Simulation summary

As2 Ba1 Cd1 K2 (Pmc2₁, No. 26) by r2SCAN+rVV10 → average net Bader charge per K atom 0.73 e, average net Bader charge per Ba atom 1.27 e, average net Bader charge per Cd atom 0.27 e, average net Bader charge per As atom -1.50 e
Br3 Cl4 Nb3 S1 (P3m1, No. 156) by r2SCAN+rVV10 → average net Bader charge per Nb atom 1.61 e, average net Bader charge per S atom -0.86 e, average net Bader charge per Br atom -0.47 e, average net Bader charge per Cl atom -0.64 e